Simulation summary

Within r²SCAN, Y3Pt2Si2 (space group Cmcm) is found to have a bulk modulus of 116 GPa.